Simulation summary

## clean W(110), Co atom (in C5H5Co; bonded to 5 C, and to 4 W of the surface) of the adsorbed product of the step CoCp2 → Co(C5H5)* + C5H5*, surface coverage 0.88 nm⁻²
r2SCAN+rVV10 results
remark: the product may have lower forms
distance from Co to its nearest bonded C neighbour: 2.09 Å
Co-C bond length (max): 2.11 Å
d_min(Co_ads–W_surf): 2.37 Å
length of the longest bond from cobalt to surface tungsten: 2.84 Å
vertical position with respect to the top non-H surface atom prior to adsorption: 1.8 Å